ωB97M-V//ωB97X-D3(BJ) gives the gas-phase dissociative ionization e⁻ + AlH(NMe2)2 → Al(NMe2)2⁺ + H + 2 e⁻ (remark: not checked against measurements) a minimum energy thermochemically required for the reaction at 0 K of 9.95 eV. CCSD(T)//ωB97X-D3(BJ) gives the gas-phase dissociative ionization e⁻ + Si(iPr)Cl2 → SiCl2⁺ + iPr + 2 e⁻ (remark: not checked against measurements) a minimum energy thermochemically required for the reaction at 0 K of 11.39 eV. PBE0-D3(BJ)//ωB97X-D3(BJ) predicts that the gas-phase dissociative ionization e⁻ + Si2H3 → SiH2⁺ + SiH + 2 e⁻ (parent molecule: disilenyl radical) (remark: not checked against measurements) has a minimum energy thermochemically required for the reaction at 0 K of 11.61 eV. PBE0-D3(BJ)//ωB97X-D3(BJ) gives the gas-phase dissociative ionization e⁻ + W(CF3)Cl5 → WCl5⁺ + CF3 + 2 e⁻ (remark: not checked against measurements) a minimum energy thermochemically required for the reaction at 0 K of 9.34 eV. B2GP-PLYP-D3(BJ)//ωB97X-D3(BJ) gives the dissociation of an isolated GeFBr2 molecule into GeBr2 and F⁻ upon capture of a free electron (remark: not checked against measurements) a minimum energy thermochemically required for the reaction at 0 K of -0.10 eV. ωB97M-V//ωB97X-D3(BJ) gives the gas-phase dissociative ionization e⁻ + Mo(NH2)3 → Mo(NH2)2⁺ + NH2 + 2 e⁻ (remark: not checked against measurements) a minimum energy thermochemically required for the reaction at 0 K of 10.44 eV. ωB97M-V//ωB97X-D3(BJ) gives the gas-phase dissociative electron attachment e⁻ + SbH2(OMe) → SbH2 + OCH3⁻ (remark: not checked against measurements) a minimum energy thermochemically required for the reaction at 0 K of 1.19 eV. ωB97M-V//ωB97X-D3(BJ) predicts that the dipolar dissociation (DD) channel e⁻ + SnF2I → F⁻ + [SnFI]⁺ + e⁻ (gas phase) (remark: not checked against measurements) has a minimum energy thermochemically required for the reaction at 0 K of 8.74 eV. CCSD(T)//ωB97X-D3(BJ) predicts that the dissociation of an isolated SiCl2I2 molecule into SiClI2 and Cl⁻ upon capture of a free electron (remark: not checked against measurements) has a minimum energy thermochemically required for the reaction at 0 K of 0.87 eV. r2SCAN-D4//ωB97X-D3(BJ) gives Cl-atom loss on electron ionization of gaseous BCl(NH2) (products: B(NH2)⁺ + Cl + 2 e⁻) (remark: not checked against measurements) a minimum energy thermochemically required for the reaction at 0 K of 12.78 eV. r2SCAN-D4//ωB97X-D3(BJ) gives the gas-phase ion-pair formation e⁻ + Se(iPr)2 → Se(iPr)⁻ + iPr⁺ + e⁻ (remark: not checked against measurements) a minimum energy thermochemically required for the reaction at 0 K of 7.92 eV. PBE0-D3(BJ)//ωB97X-D3(BJ) predicts that the gas-phase dissociative electron attachment e⁻ + AlH3(py) → AlH2(py) + H⁻ (py: pyridine) (remark: not checked against measurements) has a minimum energy thermochemically required for the reaction at 0 K of 2.60 eV. B2GP-PLYP-D3(BJ)//ωB97X-D3(BJ) predicts that the gas-phase dissociative electron attachment e⁻ + GeEt3 → GeEt2⁻ + C2H5 (remark: not checked against measurements) has a minimum energy thermochemically required for the reaction at 0 K of 1.35 eV. B2GP-PLYP-D3(BJ)//ωB97X-D3(BJ) gives the dissociation of an isolated SnF2 molecule into SnF and F⁻ upon capture of a free electron (remark: not checked against measurements) a minimum energy thermochemically required for the reaction at 0 K of 1.85 eV. CCSD(T)//ωB97X-D3(BJ) predicts that the gas-phase dissociative electron attachment e⁻ + AlMe2(OiPr) → AlMe(OiPr) + CH3⁻ (remark: not checked against measurements) has a minimum energy thermochemically required for the reaction at 0 K of 3.49 eV. r2SCAN-D4//ωB97X-D3(BJ) gives the gas-phase dissociative electron attachment e⁻ + GeMeI2 → GeMeI⁻ + I (remark: not checked against measurements) a minimum energy thermochemically required for the reaction at 0 K of 0.30 eV. r2SCAN-D4//ωB97X-D3(BJ) gives the gas-phase dissociative ionization e⁻ + SbH2(iPr) → SbH(iPr)⁺ (rearranged) + H + 2 e⁻ (remark: not checked against measurements) a minimum energy thermochemically required for the reaction at 0 K of 10.37 eV. ωB97M-V//ωB97X-D3(BJ) predicts that the gas-phase dissociative ionization e⁻ + WF5(NEtMe) → WF4(NEtMe)⁺ + F + 2 e⁻ (remark: not checked against measurements) has a minimum energy thermochemically required for the reaction at 0 K of 12.16 eV. B2GP-PLYP-D3(BJ)//ωB97X-D3(BJ) gives the gas-phase dissociative ionization e⁻ + Sn(CH2Ph)Cl3 → Sn(CH2Ph)Cl2⁺ + Cl + 2 e⁻ (remark: not checked against measurements) a minimum energy thermochemically required for the reaction at 0 K of 11.03 eV. B2GP-PLYP-D3(BJ)//ωB97X-D3(BJ) predicts that the gas-phase dissociative electron attachment e⁻ + Sn(vinyl)4 → Sn(vinyl)3 + C2H3⁻ (remark: not checked against measurements) has a minimum energy thermochemically required for the reaction at 0 K of 2.67 eV. PBE0-D3(BJ)//ωB97X-D3(BJ) gives the gas-phase ion-pair formation e⁻ + LuI2 → LuI⁺ + I⁻ + e⁻ (remark: not checked against measurements) a minimum energy thermochemically required for the reaction at 0 K of 7.07 eV. PBE0-D3(BJ)//ωB97X-D3(BJ) predicts that the gas-phase dissociative electron attachment e⁻ + Zr(MeCp)(OMe) → Zr(OMe)⁻ + MeCp (remark: not checked against measurements) has a minimum energy thermochemically required for the reaction at 0 K of 4.05 eV. PBE0-D3(BJ)//ωB97X-D3(BJ) gives O-atom loss on electron ionization of gaseous Ir(O)H2 (products: IrH2⁺ + O + 2 e⁻) (remark: not checked against measurements) a minimum energy thermochemically required for the reaction at 0 K of 13.24 eV. ωB97M-V//ωB97X-D3(BJ) gives the gas-phase dissociative electron attachment e⁻ + GeH2Me2 → GeH2Me⁻ + CH3 (remark: not checked against measurements) a minimum energy thermochemically required for the reaction at 0 K of 1.95 eV.